DFT results

When ErZnIn (space group P63/mmc) is calculated with DFT (r2SCAN), the ωp is 4.22 eV, the root-mean-square Fermi velocity is 4.83 ×10⁵ m/s, the figure of merit ρ0λ is 15.8 ×10⁻¹⁶ Ω m², the ħω_p,min is 3.49 eV, the largest intraband plasma frequency is 4.54 eV and the resistivity × MFP along the best axis is 14.8 ×10⁻¹⁶ Ω m².

When BLaNi4 (space group P6/mmm) is calculated with DFT (r2SCAN), the ωp is 3.40 eV, the root-mean-square Fermi velocity is 3.80 ×10⁵ m/s, the figure of merit ρ0λ is 17.1 ×10⁻¹⁶ Ω m², the ħω_p,min is 2.32 eV, the largest intraband plasma frequency is 4.89 eV and the resistivity × MFP along the best axis is 8.79 ×10⁻¹⁶ Ω m².

We ran DFT (r2SCAN) on Ru4Ta3 (space group Pnma) and found that its ωp is 2.23 eV, its root-mean-square Fermi velocity is 2.39 ×10⁵ m/s, its figure of merit ρ0λ is 27.9 ×10⁻¹⁶ Ω m², its ħω_p,min is 1.70 eV, its largest intraband plasma frequency is 2.52 eV and its resistivity × MFP along the best axis is 22.2 ×10⁻¹⁶ Ω m².

When B2CeRu (space group Pnma) is calculated with DFT (r2SCAN), the ωp is 0.99 eV, the root-mean-square Fermi velocity is 1.60 ×10⁵ m/s, the figure of merit ρ0λ is 89.0 ×10⁻¹⁶ Ω m², the ħω_p,min is 0.73 eV, the largest intraband plasma frequency is 1.36 eV and the resistivity × MFP along the best axis is 51.3 ×10⁻¹⁶ Ω m².

When Hf4MnNiP2 (space group Pm) is calculated with DFT (r2SCAN), the ωp is 2.49 eV, the root-mean-square Fermi velocity is 3.16 ×10⁵ m/s, the figure of merit ρ0λ is 26.7 ×10⁻¹⁶ Ω m², the ħω_p,min is 1.71 eV, the largest intraband plasma frequency is 3.19 eV and the resistivity × MFP along the best axis is 17.1 ×10⁻¹⁶ Ω m².

When Sc6PtP2S3 (space group C2/m) is calculated with DFT (r2SCAN), the ωp is 2.81 eV, the root-mean-square Fermi velocity is 3.49 ×10⁵ m/s, the figure of merit ρ0λ is 23.4 ×10⁻¹⁶ Ω m², the ħω_p,min is 2.06 eV, the largest intraband plasma frequency is 3.32 eV and the resistivity × MFP along the best axis is 18.4 ×10⁻¹⁶ Ω m².

We ran DFT (r2SCAN) on Y6C2PS3 (space group C2/m) and found that its ωp is 3.19 eV, its root-mean-square Fermi velocity is 6.86 ×10⁵ m/s, its figure of merit ρ0λ is 33.8 ×10⁻¹⁶ Ω m², its ħω_p,min is 2.98 eV, its largest intraband plasma frequency is 3.38 eV and its resistivity × MFP along the best axis is 30.1 ×10⁻¹⁶ Ω m².

We ran DFT (r2SCAN) on MgGa4Sn (space group P-1) and found that its ωp is 5.27 eV, its root-mean-square Fermi velocity is 8.56 ×10⁵ m/s, its figure of merit ρ0λ is 16.3 ×10⁻¹⁶ Ω m², its ħω_p,min is 4.48 eV, its largest intraband plasma frequency is 6.12 eV and its resistivity × MFP along the best axis is 12.8 ×10⁻¹⁶ Ω m².

We ran DFT (r2SCAN) on La2IrInC (space group P4/mmm) and found that its ωp is 4.67 eV, its root-mean-square Fermi velocity is 5.71 ×10⁵ m/s, its figure of merit ρ0λ is 13.8 ×10⁻¹⁶ Ω m², its ħω_p,min is 4.40 eV, its largest intraband plasma frequency is 5.18 eV and its resistivity × MFP along the best axis is 11.2 ×10⁻¹⁶ Ω m².

We ran DFT (r2SCAN) on CaCu5-type Cu5Sr (space group P6/mmm) and found that its ωp is 5.88 eV, its root-mean-square Fermi velocity is 6.71 ×10⁵ m/s, its figure of merit ρ0λ is 11.0 ×10⁻¹⁶ Ω m², its ħω_p,min is 4.94 eV, its largest intraband plasma frequency is 7.42 eV and its resistivity × MFP along the best axis is 7.29 ×10⁻¹⁶ Ω m².

When AlCa2Ni4Sn3 (space group P-4m2) is calculated with DFT (r2SCAN), the ωp is 4.59 eV, the root-mean-square Fermi velocity is 4.97 ×10⁵ m/s, the figure of merit ρ0λ is 12.0 ×10⁻¹⁶ Ω m², the ħω_p,min is 3.79 eV, the largest intraband plasma frequency is 4.94 eV and the resistivity × MFP along the best axis is 10.0 ×10⁻¹⁶ Ω m².

When CuPdPt6 (space group Fm-3m) is calculated with DFT (r2SCAN), the ωp is 6.70 eV, the root-mean-square Fermi velocity is 4.49 ×10⁵ m/s and the figure of merit ρ0λ is 5.78 ×10⁻¹⁶ Ω m².

We ran DFT (r2SCAN) on PdAu2Zn (space group I4/mmm) and found that its ωp is 7.11 eV, its root-mean-square Fermi velocity is 10.9 ×10⁵ m/s, its figure of merit ρ0λ is 10.9 ×10⁻¹⁶ Ω m², its ħω_p,min is 6.59 eV, its largest intraband plasma frequency is 8.05 eV and its resistivity × MFP along the best axis is 8.51 ×10⁻¹⁶ Ω m².

When Pd9Sb2Sc (space group P4/mmm) is calculated with DFT (r2SCAN), the ωp is 2.80 eV, the root-mean-square Fermi velocity is 3.59 ×10⁵ m/s, the figure of merit ρ0λ is 24.8 ×10⁻¹⁶ Ω m², the ħω_p,min is 1.92 eV, the largest intraband plasma frequency is 3.15 eV and the resistivity × MFP along the best axis is 19.7 ×10⁻¹⁶ Ω m².

We ran DFT (r2SCAN) on AmBa2O6Os (space group Fm-3m) and found that its ωp is 0.56 eV, its root-mean-square Fermi velocity is 1.72 ×10⁵ m/s, its figure of merit ρ0λ is 302 ×10⁻¹⁶ Ω m² and its charge-current spin polarization Pj is 100 %.

When Ag6NbF12 (space group R-3) is calculated with DFT (r2SCAN), the ωp is 0.37 eV, the root-mean-square Fermi velocity is 0.52 ×10⁵ m/s, the figure of merit ρ0λ is 205 ×10⁻¹⁶ Ω m², the ħω_p,min is 0.24 eV, the largest intraband plasma frequency is 0.42 eV and the resistivity × MFP along the best axis is 160 ×10⁻¹⁶ Ω m².

When Al6Co5Rh (space group Cmmm) is calculated with DFT (r2SCAN), the ωp is 3.56 eV, the root-mean-square Fermi velocity is 5.58 ×10⁵ m/s, the figure of merit ρ0λ is 24.2 ×10⁻¹⁶ Ω m², the ħω_p,min is 2.93 eV, the largest intraband plasma frequency is 3.86 eV and the resistivity × MFP along the best axis is 20.9 ×10⁻¹⁶ Ω m².

When RhPt2Al3 (space group P4/mmm) is calculated with DFT (r2SCAN), the ωp is 6.10 eV, the root-mean-square Fermi velocity is 7.90 ×10⁵ m/s, the figure of merit ρ0λ is 11.4 ×10⁻¹⁶ Ω m², the ħω_p,min is 5.72 eV, the largest intraband plasma frequency is 6.80 eV and the resistivity × MFP along the best axis is 11.3 ×10⁻¹⁶ Ω m².

We ran DFT (r2SCAN) on AlAu4LaMg2 (space group R-3m) and found that its ωp is 4.98 eV, its root-mean-square Fermi velocity is 7.02 ×10⁵ m/s, its figure of merit ρ0λ is 14.9 ×10⁻¹⁶ Ω m², its ħω_p,min is 4.08 eV, its largest intraband plasma frequency is 5.37 eV and its resistivity × MFP along the best axis is 13.1 ×10⁻¹⁶ Ω m².

We ran DFT (r2SCAN) on Ni3SiV2 (space group R-3m) and found that its ωp is 2.68 eV, its root-mean-square Fermi velocity is 1.81 ×10⁵ m/s, its figure of merit ρ0λ is 13.7 ×10⁻¹⁶ Ω m², its ħω_p,min is 1.53 eV, its largest intraband plasma frequency is 3.09 eV and its resistivity × MFP along the best axis is 10.6 ×10⁻¹⁶ Ω m².

When Ba2Sr3Mg4 (space group P-3m1) is calculated with DFT (r2SCAN), the ωp is 2.52 eV, the root-mean-square Fermi velocity is 3.21 ×10⁵ m/s, the figure of merit ρ0λ is 27.1 ×10⁻¹⁶ Ω m², the ħω_p,min is 2.38 eV, the largest intraband plasma frequency is 2.79 eV and the resistivity × MFP along the best axis is 21.8 ×10⁻¹⁶ Ω m².

We ran DFT (r2SCAN) on Co2InMn (space group P4/mmm) and found that its ωp is 3.11 eV, its root-mean-square Fermi velocity is 3.06 ×10⁵ m/s, its figure of merit ρ0λ is 16.8 ×10⁻¹⁶ Ω m², its ħω_p,min is 1.44 eV, its largest intraband plasma frequency is 3.67 eV and its resistivity × MFP along the best axis is 12.1 ×10⁻¹⁶ Ω m².

We ran DFT (r2SCAN) on Ag3SrZn (space group P63/mmc) and found that its ωp is 4.85 eV, its root-mean-square Fermi velocity is 7.24 ×10⁵ m/s, its figure of merit ρ0λ is 16.7 ×10⁻¹⁶ Ω m², its ħω_p,min is 4.59 eV, its largest intraband plasma frequency is 4.98 eV and its resistivity × MFP along the best axis is 16.3 ×10⁻¹⁶ Ω m².

When AmAu4 (space group I4/mmm) is calculated with DFT (r2SCAN), the ωp is 3.90 eV, the root-mean-square Fermi velocity is 5.10 ×10⁵ m/s, the figure of merit ρ0λ is 17.5 ×10⁻¹⁶ Ω m², the ħω_p,min is 3.63 eV, the largest intraband plasma frequency is 4.03 eV and the resistivity × MFP along the best axis is 16.4 ×10⁻¹⁶ Ω m².

We ran DFT (r2SCAN) on Au3In8La3 (space group C2/m) and found that its ωp is 2.92 eV, its root-mean-square Fermi velocity is 4.53 ×10⁵ m/s, its figure of merit ρ0λ is 28.2 ×10⁻¹⁶ Ω m², its ħω_p,min is 2.23 eV, its largest intraband plasma frequency is 3.23 eV and its resistivity × MFP along the best axis is 22.7 ×10⁻¹⁶ Ω m².

We ran DFT (r2SCAN) on AsSSc2 (space group R-3m) and found that its ωp is 4.89 eV, its root-mean-square Fermi velocity is 6.92 ×10⁵ m/s, its figure of merit ρ0λ is 14.8 ×10⁻¹⁶ Ω m², its ħω_p,min is 4.74 eV, its largest intraband plasma frequency is 5.17 eV and its resistivity × MFP along the best axis is 13.5 ×10⁻¹⁶ Ω m².

When Sb5TiU3 (space group P63/mcm) is calculated with r2SCAN+rVV10, the ωp is 2.42 eV, the root-mean-square Fermi velocity is 2.90 ×10⁵ m/s, the figure of merit ρ0λ is 32.0 ×10⁻¹⁶ Ω m², the ħω_p,min is 1.78 eV, the largest intraband plasma frequency is 3.35 eV and the resistivity × MFP along the best axis is 18.6 ×10⁻¹⁶ Ω m².

We ran r2SCAN+rVV10 on La6NiSb2 (space group P-62m) and found that its ωp is 1.66 eV, its root-mean-square Fermi velocity is 2.04 ×10⁵ m/s, its figure of merit ρ0λ is 39.2 ×10⁻¹⁶ Ω m², its ħω_p,min is 1.51 eV, its largest intraband plasma frequency is 1.94 eV and its resistivity × MFP along the best axis is 30.5 ×10⁻¹⁶ Ω m².

We ran DFT (r2SCAN) on Nb2Rh5Si (space group Pbam) and found that its ωp is 2.52 eV, its root-mean-square Fermi velocity is 2.06 ×10⁵ m/s, its figure of merit ρ0λ is 18.1 ×10⁻¹⁶ Ω m², its ħω_p,min is 2.40 eV, its largest intraband plasma frequency is 2.69 eV and its resistivity × MFP along the best axis is 17.1 ×10⁻¹⁶ Ω m².

We ran DFT (r2SCAN) on AgY2 (space group Cmcm) and found that its ωp is 3.25 eV, its root-mean-square Fermi velocity is 3.49 ×10⁵ m/s, its figure of merit ρ0λ is 17.2 ×10⁻¹⁶ Ω m², its ħω_p,min is 2.33 eV, its largest intraband plasma frequency is 3.80 eV and its resistivity × MFP along the best axis is 11.5 ×10⁻¹⁶ Ω m².

When MnTiN2 (space group I41/amd) is calculated with DFT (r2SCAN), the ωp is 4.93 eV, the root-mean-square Fermi velocity is 5.48 ×10⁵ m/s, the figure of merit ρ0λ is 11.7 ×10⁻¹⁶ Ω m², the ħω_p,min is 2.97 eV, the largest intraband plasma frequency is 5.67 eV and the resistivity × MFP along the best axis is 9.02 ×10⁻¹⁶ Ω m².

We ran DFT (r2SCAN) on AlAuCu (space group C2/m) and found that its ωp is 6.89 eV, its root-mean-square Fermi velocity is 10.2 ×10⁵ m/s, its figure of merit ρ0λ is 10.9 ×10⁻¹⁶ Ω m², its ħω_p,min is 6.31 eV, its largest intraband plasma frequency is 7.59 eV and its resistivity × MFP along the best axis is 8.94 ×10⁻¹⁶ Ω m².